Calculated properties

| crystal | symmetry | functional | remark | energy of mixing from CdZn3O4 and CdMg3O4 in the Amm2 structure [meV/atom] |
|---|---|---|---|---|
| CdMg2ZnO4 | Amm2 | DFT (r2SCAN) | doubtful: it includes the strain energy of another functional's geometry | 1.899 |